First-principles data

When Ta7WC6Si2 (space group Cm) is calculated with PBE, the shortest Si–neighbor distance in the first coordination shell is 2.127 Å and the longest Si bond length in the first coordination shell is 2.605 Å. We ran PBEsol on Si2GeN4 (space group P21/m) and found that its shortest Si–neighbor distance in the first coordination shell is 1.732 Å and its longest Si bond length in the first coordination shell is 1.753 Å. We ran PBEsol on ordered Ge0.9375Si0.0625 (space group Pm) and found that its shortest Si–neighbor distance in the first coordination shell is 2.417 Å and its longest Si bond length in the first coordination shell is 2.432 Å. When SnSiO4 (space group P2) is calculated with PBEsol, the shortest Si–neighbor distance in the first coordination shell is 1.625 Å and the longest Si bond length in the first coordination shell is 1.651 Å.